Simulation summary

Crystal, Symmetry, Case, Functional, Remark, Principal ¹⁷O hyperfine value (smallest in size) [MHz], Principal ¹⁷O hyperfine value (middle in size) [MHz], Principal ¹⁷O hyperfine value (largest in size) [MHz], Core-polarization part of the isotropic ¹⁷O hyperfine coupling [MHz]
InGaZnO₄, P2/m, "vacancy-vacancy pair (V_O–V_O), Ga and Zn ordered in rows, charge +1, spin 1/2, on the O site with 3 In and 1 Zn at a mean 2.12 Å and the O site with 3 In and 1 Zn at a mean 2.12 Å, about C2h symmetry, nucleus: O with 1 Ga at 1.94 Å and 3 In at 2.19 to 2.24 Å, 2.19 Å from the atom with the most spin, mean of 4 alike", HSE06 hybrid DFT, this charge is never the stable one, -18.2, -18.2, -25.8, 1.68
4H-SiC, -, "O-Ti pair (Oᵢ–Ti_Si), 4H polytype, charge +1, spin 1/2, on the quasi-cubic site of Si, about Cs symmetry, nucleus: O with 1 C at 1.37 Å, 1 Si at 1.69 Å and 1 Ti at 1.93 Å, part of the defect, 1.37 Å from the atom with the most spin", HSE06 hybrid DFT, -, 5.50, 6.97, -28.8, 7.44
wurtzite ZnO, -, "Mg-Ag pair (Mg_Zn–Ag_Zn), charge 0, spin 1/2, about C1 symmetry, nucleus: O with 4 Zn at 1.98 to 2.00 Å, 3.05 Å from the atom with the most spin", HSE06 hybrid DFT, -, -2.11, -2.25, -8.26, 1.45
monoclinic ZrO2, P21/c, "Hg on Zr's site, charge -1, spin 1/2, about C1 symmetry, nucleus: O with 3 Zr at 2.15 to 2.25 Å and 1 Hg at 2.22 Å, 4.37 Å from the atom with the most spin", HSE06 hybrid DFT, this charge is never the stable one, -12.1, -12.3, -55.9, 12.3
monoclinic Ga₂O₃, -, "Zn-In pair (Zn_Ga–In_Ga), charge 0, spin 1/2, on the Ga site with 4 O at a mean 1.84 Å and the Ga site with 6 O at a mean 2.00 Å, about Cs symmetry, nucleus: O with 1 Zn at 2.02 Å and 2 Ga at 2.05 Å, with the most spin", HSE06 hybrid DFT, -, 76.3, 76.8, -308, 110
periclase (MgO), -, "vacancy-Na pair (V_Mg–Na_Mg), charge -1, spin 1, about C2v symmetry, nucleus: O with 4 Mg at 2.02 to 2.17 Å and 1 Na at 2.25 Å, with the most spin, mean of 2 alike", HSE06 hybrid DFT, -, 38.7, 38.7, -139, 49.6
ZrSiO₄, I4₁/amd, "N-F pair (N_O–F_O), charge -1, spin 1/2, about Cs symmetry, nucleus: O with 1 Si at 1.63 Å and 2 Zr at 2.18 to 2.32 Å, 2.32 Å from the atom with the most spin", HSE06 hybrid DFT, this charge is never the stable one, -0.01, 2.23, 2.35, 0.01
sapphire (Al₂O₃), -, "Si-Cl pair (Si_Al–Cl_O), charge +1, spin 1/2, about C1 symmetry, nucleus: O with 3 Al at 1.81 to 1.92 Å, 2.46 Å from the atom with the most spin", HSE06 hybrid DFT, this charge is never the stable one, -38.0, -38.4, -62.7, 5.92
monoclinic HfO₂, P2₁/c, "W-La pair (W_Hf–La_Hf), charge 0, spin 1/2, about C1 symmetry, nucleus: O with 3 Hf at 2.09 to 2.39 Å, 1 W at 2.17 Å and 1 O at 2.32 Å, 2.17 Å from the atom with the most spin", HSE06 hybrid DFT, -, 1.80, 4.41, -6.63, 0.79
quartz (SiO₂), P3₂21, "Te replacing O (Te_O), charge +1, spin 1/2, about C1 symmetry, nucleus: O with 2 Si at 1.61 to 1.62 Å, 2.97 Å from the atom with the most spin", HSE06 hybrid DFT, -, -3.91, -3.91, -10.2, 1.44
HfZrO₄, Pc, "Ga-Al pair (Ga_Hf–Al_Hf), polar orthorhombic phase, Hf and Zr in alternate (001) planes, charge -1, spin 1/2, about C1 symmetry, nucleus: O with 1 Ga at 1.90 Å, 1 Zr at 2.16 Å and 1 Hf at 2.22 Å, 2.91 Å from the atom with the most spin", HSE06 hybrid DFT, this charge is never the stable one, -0.50, -0.63, -13.2, 3.34
bixbyite In2O3, Ia-3, "Mg on In's site next to Zn on In's site, charge -1, spin 1/2, on the In site with 6 O at a mean 2.18 Å and the In site with 6 O at a mean 2.19 Å, about C1 symmetry, nucleus: O with 4 In at 2.15 to 2.25 Å, 2.71 Å from the atom with the most spin", HSE06 hybrid DFT, this charge is never the stable one, 0.99, 1.37, -26.8, 7.77
rutile SnO₂, P4₂/mnm, "vacancy-Sb pair (V_Sn–Sb_Sn), charge -2, spin 1/2, about C1 symmetry, nucleus: O with 3 Sn at 2.07 to 2.09 Å, 2.62 Å from the atom with the most spin", HSE06 hybrid DFT, not fully relaxed, -0.76, -1.48, -37.2, 9.80
rutile GeO2, P42/mnm, "Mo on Ge's site, charge 0, spin 1, about D2h symmetry, nucleus: O with 3 Ge at 1.88 to 1.91 Å, 3.93 Å from the atom with the most spin, mean of 8 alike", HSE06 hybrid DFT, -, -0.66, -0.73, -1.35, 0.06
A-type La₂O₃, -, "Cu replacing La (Cu_La), charge -1, spin 1/2, about Cs symmetry, nucleus: O with 1 Cu at 2.12 Å and 5 La at 2.63 to 2.94 Å, 2.12 Å from the atom with the most spin", HSE06 hybrid DFT, -, -20.5, -20.7, -71.7, 14.4
rutile (TiO₂), -, "Co replacing Ti (Co_Ti), charge +2, spin 3/2, about Cs symmetry, nucleus: O with 3 Ti at 1.94 to 1.97 Å, 3.31 Å from the atom with the most spin, mean of 2 alike", HSE06 hybrid DFT, "a lower, rearranged state exists", 0.01, 0.13, -3.50, 0.89
HfSiO4, I41/amd, "F on O's site next to Si on Hf's site, charge 0, spin 1/2, about C1 symmetry, nucleus: O with 2 Si at 1.66 to 1.74 Å and 1 Hf at 2.35 Å, 1.74 Å from the atom with the most spin", HSE06 hybrid DFT, -, -69.9, -70.2, -94.7, 5.14